Compound	Space group	Case	Method	Result
(100)-oriented tetragonal VRuNiGa surface	I-4m2	3.8 Å film	r2SCAN	average nearest-neighbor distance ⟨dNN⟩ 2.449 angstrom; z_max − z_min of the slab's atomic positions 2.425 angstrom; shortest interatomic distance 2.392 angstrom
KOsOBr4	C2/m	sheet, 1 layer	r²SCAN+D3(BJ)	average nearest-neighbor distance ⟨dNN⟩ 2.435 angstrom; out-of-plane distance between the outermost atoms 3.590 angstrom; unit cell dimension a 3.672 angstrom; b-axis lattice constant 7.725 angstrom
(0001)-oriented hexagonal NbNi3 surface	P6_3/mmc	4.3 Å film	r2SCAN	average nearest-neighbor distance ⟨dNN⟩ 2.437 angstrom; z_max − z_min of the slab's atomic positions 2.120 angstrom; shortest interatomic distance 2.437 angstrom
Ni3GaTe2	P63/mmc	sheet, 4 layers	r²SCAN+D3(BJ)	average nearest-neighbor distance ⟨dNN⟩ 2.444 angstrom; out-of-plane distance between the outermost atoms 29.13 angstrom; average spacing between neighboring layers 8.043 angstrom
Pt3Al	Pm-3m	(311) surface, 7.0 Å film	r2SCAN	average nearest-neighbor distance ⟨dNN⟩ 2.490 angstrom; z_max − z_min of the slab's atomic positions 5.529 angstrom; shortest interatomic distance 2.420 angstrom
(110)-oriented tetragonal ordered Hf0.75Zr0.25C surface	P4/mmm	11.6 Å film	r2SCAN	average nearest-neighbor distance ⟨dNN⟩ 2.281 angstrom; z_max − z_min of the slab's atomic positions 9.338 angstrom; shortest interatomic distance 2.221 angstrom
NaAgN2O4	Fdd2	(010) surface, 8.3 Å film	r2SCAN	average nearest-neighbor distance ⟨dNN⟩ 1.508 angstrom; z_max − z_min of the slab's atomic positions 7.540 angstrom; shortest interatomic distance 1.241 angstrom
cubic manganese aluminum (MnAl)	Pm-3m	(110) slab, 14.4 Å film	r2SCAN	average nearest-neighbor distance ⟨dNN⟩ 2.611 angstrom; z_max − z_min of the slab's atomic positions 13.30 angstrom; shortest interatomic distance 2.578 angstrom
CoCu2	I4/mmm	(001) surface, 22.0 Å film	PBEsol	average nearest-neighbor distance ⟨dNN⟩ 2.452 angstrom; z_max − z_min of the slab's atomic positions 20.08 angstrom; shortest interatomic distance 2.452 angstrom
NaLiZnSe2	C2/m	(001) surface, 7.9 Å film	HSE06	average nearest-neighbor distance ⟨dNN⟩ 2.560 angstrom; z_max − z_min of the slab's atomic positions 5.565 angstrom; shortest interatomic distance 2.451 angstrom
(100)-oriented tetragonal CdHg2S3 surface	I-4m2	6.2 Å film	HSE06	average nearest-neighbor distance ⟨dNN⟩ 2.492 angstrom; z_max − z_min of the slab's atomic positions 4.469 angstrom; shortest interatomic distance 2.460 angstrom
(100)-oriented tetragonal La2Au2Ga surface	P4/mbm	15.7 Å film	r2SCAN	average nearest-neighbor distance ⟨dNN⟩ 2.899 angstrom; z_max − z_min of the slab's atomic positions 14.89 angstrom; shortest interatomic distance 2.683 angstrom
La5AgZn4	-	slab model of the (110) surface, about 8 Å thick, with Li for the outermost Ag	PBEsol	average nearest-neighbor distance ⟨dNN⟩ 3.116 angstrom; out-of-plane distance between the outermost atoms 5.822 angstrom; substituent–host NN distance in the slab 3.333 angstrom
LiCaSn	P-6m2	(11-20) surface, 7.3 Å film	r2SCAN	average nearest-neighbor distance ⟨dNN⟩ 2.900 angstrom; z_max − z_min of the slab's atomic positions 5.776 angstrom; shortest interatomic distance 2.716 angstrom
orthorhombic cesium tin fluoride (CsSnF3)	Pnma	(010) slab, 6.8 Å film	PBEsol	average nearest-neighbor distance ⟨dNN⟩ 2.250 angstrom; z_max − z_min of the slab's atomic positions 4.424 angstrom; shortest interatomic distance 2.020 angstrom
(10-10)-oriented hexagonal Mg3PtGa3Ge2 surface	P-62m	17.5 Å film	r2SCAN	average nearest-neighbor distance ⟨dNN⟩ 2.612 angstrom; z_max − z_min of the slab's atomic positions 16.03 angstrom; shortest interatomic distance 2.518 angstrom